Simulation summary

a regular Si atom (as a self-trapping site) near the interface of SiO2 on Si3N4 (d = 5.4 Å from interface 1 into a-Si$_3$N$_4$, local coordination 4 × N) was studied in r²SCAN (remark: one site in one model; shallow levels aren't counted; the carrier is trapped on other atoms nearby), where its stable charge state q at E$_F$ = E$_V$ (amorphous Si$_3$N$_4$) equals 0.00 e and its thermodynamically stable charge state for E$_F$ at the a-Si$_3$N$_4$ CBM equals -2 e.